First-principles data

1. a-InGaZnO$_4$, O atom (bonded to 1 In and 2 Ga; 3.05 Å from the defect) at an O vacancy (charge +2; the missing O was bonded to 1 In, 1 Ga and 2 Zn; nearest metals Ga at 2.0 Å, Zn at 2.1 Å, Zn at 2.2 Å, In at 2.4 Å and Ga at 3.5 Å): LAK on r2SCAN geometries (remark: such values missed their lab check; a learned potential made the glass) C_Q(¹⁷O) 4.64 MHz